Calculated properties

According to r²SCAN, orthorhombic MnRhPdCu [Pma2] has a volume per atom of 13.6 A^3/atom.

According to r2SCAN+U, orthorhombic V(OH)F [P2_12_12_1] has a highest spin moment in any atom-centred sphere of 2.28 μB and a stabilization energy of the best altermagnetic state over the best competing magnetic state of -0.4 meV per magnetic atom.

At the r²SCAN level, triclinic C12H15NO4 [P-1] shows a r2SCAN band gap without spin-orbit coupling of 1.61 eV.

According to r²SCAN, cubic LaYMgAg [F-43m] has a La 5d electron count per atom (filled states) of 2.8, an occupied La 5d band center relative to the Fermi level of -1.46 eV, a La 4f electron count per atom (filled states) of 0.1, an occupied La 4f band center relative to the Fermi level of -0.93 eV, an Y 4d electron count per atom (filled states) of 2.0 and an occupied Y 4d band center relative to the Fermi level of -1.36 eV.

According to r²SCAN, stannite Cu2BeSnS4 has a me* (∥ ab) of 0.17 m_e and an effective electron mass in the c direction of 0.39 m_e.

According to r²SCAN, orthorhombic CaPdSn2 [Cmcm] has a volume per atom of 23.2 A^3/atom.

According to r²SCAN, tetragonal YRh4ZnIn2 [P4/mmm] has an Y-site Vzz of 0.80 ×10²¹ V/m², an asymmetry parameter of the electric field gradient at Y of 0.00, a Rh-site Vzz of -2.09 ×10²¹ V/m², an asymmetry parameter of the electric field gradient at Rh of 0.12, a Zn-site Vzz of 0.27 ×10²¹ V/m² and an asymmetry parameter of the electric field gradient at Zn of 0.00.

At the r²SCAN level, orthorhombic Yb3Rh3Ga8 [Immm] shows a volume per atom of 17.8 A^3/atom.

According to r²SCAN, rhombohedral calcium orthotellurate (Ca3TeO6) [R-3] has a dE_g/dP of 58.0 meV/GPa, a calculated derivative of the band gap with respect to ln V of -6.46 eV, a calculated direct-gap volume deformation potential aV of -7.30 eV and a hydrostatic bulk modulus of 111 GPa.

According to r²SCAN, hexagonal Zr2CoAl3 [P6_3/mmc] has a Zr 4d projected DOS at the Fermi level (states/eV per Zr atom) of 0.70, a Co 3d projected DOS at the Fermi level (states/eV per Co atom) of 0.51 and an Al 3p projected DOS at the Fermi level (states/eV per Al atom) of 0.11.

At the r2SCAN+rVV10 level, Pb3O2Br2 [Pnma] shows an electron band mass of 0.48 m_e.

According to r²SCAN, orthorhombic SrNi2B2 [Cmcm] has a ⟨V_Bader⟩(Sr) of 20.6 Å3, a ⟨V_Bader⟩(Ni) of 14.7 Å3 and a ⟨V_Bader⟩(B) of 12.6 Å3.